## orthorhombic ZrVSbO₇ (space group Cmce)
r2SCAN+rVV10 results
density: 4.45 g/cm³
E_compound − E_competing phases: 59 meV/atom
cohesive energy: 5.86 eV per atom

## rhombohedral As₂PoTe₂ (space group R3̄m)
r2SCAN+D4 results
net magnetic moment μ: 0.00 Bohr magnetons per atom

## triclinic Li₂BiIO₅ (space group P1)
r²SCAN results
net magnetic moment μ: 0.00 Bohr magnetons per atom

## orthorhombic CsSrBr₃ (space group Pnma)
diffusion Monte Carlo on cohesion (with LDA's fixed nodes, against r2SCAN) results
diffusion Monte Carlo correction to the cohesive energy: 0.09 eV per atom

## Cs2Au2HgBi2 (space group C2/m)
HSEsol results
net magnetic moment μ: 0.00 Bohr magnetons per atom

## tetragonal ZnPtO₂ (space group P4₂/m)
r²SCAN results
net magnetic moment μ: 0.00 Bohr magnetons per atom

## monoclinic MgGa₂O₂ (space group Cm)
r²SCAN results
net magnetic moment μ: 0.00 Bohr magnetons per atom

## orthorhombic SeO₂ (space group Cccm)
r2SCAN+rVV10 results
density: 3.54 g/cm³
E_compound − E_competing phases: 46 meV/atom
cohesive energy: 3.51 eV per atom
experiment: SeO2 (selenolite, P42/mbc): density = 4.16 g/cm³ (calculated from X-ray cell)

## hexagonal MoRu₃ (space group P6̄m2)
r²SCAN results
B0: 315 GPa

## monoclinic Li₅Fe₄Co₂As₆ (space group P2)
r²SCAN results
density: 4.98 g/cm³
E_compound − E_competing phases: 52 meV/atom
cohesive energy: 3.55 eV per atom

## rhombohedral InTaF₆ (space group R3̄)
the learned potential PET-MAD, at its own relaxed structure and not DFT's results
MLIP-relaxed volume: 15.90 Å³ per atom
formation energy from a machine learning potential at its own optimized geometries: -3.140 eV per atom
MLIP energy above competing phases (MLIP-relaxed structures): -66 meV/atom

## cubic CrTa₃N₆ (space group Ia3̄)
r²SCAN results
site magnetic moment (max.): 2.46 μB
volume magnetization μ0M: 0.00 T
E(lowest non-FM order) − E(FM): -3.2 meV per magnetic atom